Simulation summary

Q: What does r2SCAN give for interstitial C near the SiO$_2$/4H-SiC interfaces on both polar faces (4.5 Å into the amorphous SiO2 from interface 2, the C face, (000-1), of 4H-SiC against SiO2, bonded to 1 O + 1 Si at charge +2, bonded to 1 O + 2 Si at charge -2, Fermi level at the VBM of 4H-SiC, against graphite) (remark: one site in one model; includes a wider rearrangement of the stack; not checked against measurements)?
A: The formation energy of the defect with charge q = +1 is 4.15 eV and the formation energy of the defect with charge q = 0 is 4.35 eV.

Q: What does r²SCAN+rVV10//rev-vdW-DF2 give for the reaction CH3CH2CH3* → CH3CHCH3* + H* on Co/Si-terminated CoSi(100) (remark: not checked against measurements; the slab's lower magnetic state isn't used)?
A: The surface reaction energy ΔE, each adsorbate in its own cell is 0.15 eV.

Task: estimate the r²SCAN-D4/SMD//B3LYP-D4 result for the aqueous cleavage of the Si-Si bond of Si(SiH3)(OH)2-SiH3 (a cluster model of silicon) by two HF (3 further explicit waters, etchant at 1 mol/L, its parts already together, associative path) (remark: this method missed its lab check; the change with temperature is unreliable).
Answer: log10 of the reaction rate per bond in 1/s from the Eyring equation at 80 °C with the preassociated etchant complex at 1 M 0.7

Q: What does r2SCAN give for Al migration by the vacancy mechanism in WSi2 in I4/mmm (on Si's site, paired with a vacancy of Si) (remark: not checked against measurements; may not be converged with the cell's size)?
A: The binding energy of the solute–vacancy pair (positive values mean binding) is -0.23 eV.

Q: What does rev-vdW-DF2 give for the reaction Ti(CH3)CpCl2* + H* → TiCpCl2* + CH4* on Al-terminated γ-TiAl(110) (remark: this method puts whole depositions too far uphill)?
A: The surface reaction energy ΔE, each adsorbate in its own cell is -0.69 eV.

Q: What does DD-PBE0 on HSE06 geometries give for the oxygen vacancy (VO) in hafnon (HfSiO$_4$) (charge -3, spin 1/2, about Cs symmetry, nucleus: Hf with 6 O at 2.20 to 2.74 Å, 1 Si at 2.53 Å and 1 Hf at 3.06 Å, with the most spin) (remark: hardly checked against measurements for such a metal; the state is in doubt; the orbital term is left out, and may be large; the isotropic part lacks core polarization)?
A: The A$_{iso}$(¹⁷⁷Hf) is -38.9 MHz and the dipolar ¹⁷⁷Hf hyperfine coupling constant T (A∥ = a$_{iso}$ + 2T) is 10.5 MHz.

Task: estimate the HSE06 result for Y on Mo's site in 2H-MoTe2 in P63/mmc.
Answer: closest yttrium–tellurium distance, charge state -3 2.89 Å and magnitude of the Y displacement from its lattice site for defect charge -3 0.00 Å

Q: What does r2SCAN give for an In atom (bonded to 6 O at 2.12 to 2.26 Å) in amorphous In-Ga-O with In:Ga = 1:5 (defect-free, quenched sample 2) (remark: such values missed their lab check, which had only other elements; a learned potential made the glass; the sign means little, as η is near 1)?
A: The QCC C_Q for In-115 is 98 MHz and the quadrupolar asymmetry parameter η$_Q$ is 0.96.

Q: What does ωB97M-V//ωB97X-D3(BJ) give for the gas-phase ion-pair formation e⁻ + AlMe2(OH) → AlMe2⁺ + OH⁻ + e⁻ (remark: not checked against measurements)?
A: The minimum energy thermochemically required for the reaction at 0 K is 9.97 eV.

Task: estimate the transition-state theory on r²SCAN+rVV10 result for the reaction Ru(tmm)(CO)3 → Ru(tmm)(CO)2* + CO (Ru(tmm)(CO)3 = tricarbonyl(trimethylenemethane)ruthenium) at a full inhibitor layer of methanesulfonic acid (bound by MeSO3H + OH* → CH3SO3* + H2O; 3.4 per nm²) on amorphous SiO2 with 4.1 OH per nm² (1.45 nm² cell, gas at 10 Pa) (remark: not checked against measurements; from a constrained structure, not a true saddle; one patch of a glass that a learned potential made; the constraint may raise the top; the slab has a lower form; with estimated vibrations).
Answer: log10(net TOF / s⁻¹) at 150 °C, without competing reactions -32.8, log10(net TOF / s⁻¹) at 250 °C, without competing reactions -26.9 and log10(net TOF / s⁻¹) at 350 °C, without competing reactions -22.8

Q: What does PBEsol on rescaled r²SCAN geometries give for cleavage through a sheet of Ge on Si sites in the (100) plane of Si in Fd-3m (1.69 Ge per nm² or 1 per 4 primitive cells of the plane, neutral cell, cut between atomic planes 1.36 Å apart) (remark: not checked against measurements; may be of another magnetic state)?
A: The change in unrelaxed cleavage energy per Ge atom with respect to the pristine crystal is -0.49 eV, the rigid-block cohesive strength estimated at the separation of maximum traction in r2SCAN is 29.2 GPa and the relative change in cohesive strength vs. the pure crystal (estimated at the r2SCAN peak-stress separation) is -3.0 %.

Q: What does r²SCAN+rVV10//rev-vdW-DF2 give for ZnBr* + H* → Zn* + HBr* on the W(110) surface (remark: this method puts whole depositions too far uphill)?
A: The surface reaction energy ΔE, each adsorbate in its own cell is 2.20 eV.

Q: What does scalar-relativistic ωB97M-V give for a pair of neutral Na and Cs atoms in vacuum (lowest electronic state found, relative to the separate atoms) (remark: not checked against measurements; the basis may hold a barely bound electron too tightly)?
A: The interaction energy at a separation of 0.35 Å is 3022.1 eV.

Q: What does rev-vdW-DF2 give for the reaction Mo(N(CH3)2)4* + O* → Mo(CH3NCH2)(N(CH3)2)3* + OH* on Mo(110) precovered with 4.6 O per nm² (1.75 nm² cell) (remark: this method missed its lab check on clean surfaces' barriers; the clean surface's cell may differ in width)?
A: The ΔΔE_TS (covered − clean, each vs. gas phase) is 0.60 eV.

Q: What does HSE06 ΔSCF on r²SCAN+rVV10 geometries give for an F atom (bonded to Mo; one of 6 alike) of gaseous molybdenum hexafluoride (MoF6) (isolated molecule) (remark: its lab check passed, but lacked some of these elements)?
A: The F 1s ionization potential (IP, relative to vacuum, aligned to one experimental line) is 693.21 eV and the F 1s core-level shift (CLS) from the line of F bound to H in gas-phase HF is -1.10 eV.

Q: What does r²SCAN+rVV10 give for the reaction GeH2(g) + Cl* → GeH2Cl* (insertion in a surface bond) at a surface Ge atom next to Si on Cl-covered Si(001)-2×1 (2.36 nm² cell)?
A: The d(Ge–Ge) at the TS (bond formed) is 2.89 Å, the d(Ge–Cl) at the TS (bond formed) is 2.48 Å, the R(Ge-Cl) in the transition-state geometry, bond broken is 2.32 Å and the lower bound on the imaginary mode frequency at the first-order saddle point is 67 cm^-1.

Task: estimate the a collision-limit estimate on ωB97M(2)//PBE0-D3(BJ) result for the gas-phase reaction Mg(NEt2)2 → Mg(NEt2) + NEt2 (remark: not checked against measurements).
Answer: upper limit of log10 k∞ (k∞ in s⁻¹) at 200 °C -13.0, upper limit of log10 k∞ (k∞ in s⁻¹) at 300 °C -7.3 and upper limit of log10 k∞ (k∞ in s⁻¹) at 400 °C -3.3

Q: What does ωB97M-V/C-PCM//B3LYP-D4 give for the aqueous cleavage of the Si-N bond of SiF3-N(SiH3)2 (a cluster model of silicon nitride) by HCl (3 further explicit waters, etchant at 1 mol/L, its parts already together, associative path) (remark: this method missed its lab check)?
A: The free energy of the pre-reaction complex with respect to the isolated reactants at 25 °C is 32.1 kJ mol⁻¹, the free energy of the Si–O bond-forming transition state TS1 relative to the isolated reactants at 25 °C is 53.0 kJ mol⁻¹, the relative free energy ΔG of the adduct IM1 at 25 °C (separated reactants taken as zero) is 52.2 kJ mol⁻¹, the Gibbs free energy of the second transition state (H transfer) relative to the separated reactants at 25 °C is 60.5 kJ mol⁻¹, the ΔG(separated reactants → adduct Int2) at 25 °C is 59.6 kJ mol⁻¹ and the relative Gibbs energy of the third transition state (hydrogen transfer, 25 °C, separated reactants = 0) is 65.4 kJ mol⁻¹.

Q: What does rev-vdW-DF2 give for substitutional defect Cl_Se in an unsupported 1T-SnSe$_2$ sheet one monolayer thick (remark: a shallow level, mostly set by the cell's size; depends on the cell's size; such values missed their lab check)?
A: The trap level E$_t$ − E$_v$ (0/1+) is 0.39 eV, the trap depth E$_c$ − E$_t$ (0/1+) is 0.33 eV and the (+1/0) transition level referenced to vacuum is -5.79 eV.

Task: estimate the LC-ωPBE-D3(BJ)/SMD//B3LYP-D4 result for the aqueous oxidation of the Ge-Ge bond of GeHF2-GeH3 (a cluster model of germanium) by H2O2 (3 further explicit waters, etchant at 1 mol/L, multistep oxidation) (remark: this method missed its lab check).
Answer: free energy of the pre-reaction complex with respect to the isolated reactants at 25 °C 28.1 kJ mol⁻¹, ΔG(separated reactants → TS1) for Ge-O formation with 2 H transfers at 25 °C 63.6 kJ mol⁻¹, Gibbs free energy change for forming the intermediate adduct from the separated reactants at 25 °C 49.9 kJ mol⁻¹, ΔG‡ of TS2 for Ge–O formation with Ge–Ge cleavage, O–O cleavage and H transfer at 25 °C, measured from the separated reactants 140.4 kJ mol⁻¹ and ΔG(separated reactants → product complex) at 25 °C -351.3 kJ mol⁻¹

Task: estimate the optB88-vdW//rev-vdW-DF2 result for CH$_2$NCH$_2$* → CH$_2$NCH* + H* on Ni/Si-terminated NiSi(111) (remark: not checked against measurements).
Answer: surface reaction energy ΔE, each adsorbate in its own cell 0.15 eV

Task: estimate the HSE06 result for polar orthorhombic (space group No. 29) ZrO$_2$ with Si on 3.12% of cation sites and uncompensated V_O on 3.12% of the O sublattice (stress-free, one quasi-random Zr31SiO62 cell) (remark: not checked against measurements).
Answer: Hill average of the bulk modulus, K$_H$ 194 GPa and arithmetic mean of the Voigt and Reuss shear moduli 96 GPa

Q: What does HSE06 on r²SCAN geometries give for an In atom (bonded to 6 O; 3.81 Å from the defect) at interstitial H (charge -1; as a hydroxyl; nearest metals Zn at 2.3 Å, Ga at 2.5 Å, In at 2.5 Å, Zn at 2.7 Å and Ga at 2.8 Å) in amorphous In-Ga-Zn oxide (In:Ga:Zn = 4:1:1) (remark: such values missed their lab check, which had only other elements; a learned potential made the glass; it may ionize in a larger cell; metals trap two of the electrons, and in HSE06 such forms are almost never as stable as charge +1)?
A: The QCC C_Q for In-115 is -185 MHz.

Task: estimate the rev-vdW-DF2 result for HCl on Pt(111) with one fcc-hollow O per four surface Pt atoms in a (2×2) arrangement (coverage 0.94 per nm², intact) (remark: at best metastable, as a reacted form is lower in r2SCAN+rVV10).
Answer: shortest Cl-Pt bond length between adsorbate and surface 2.74 Å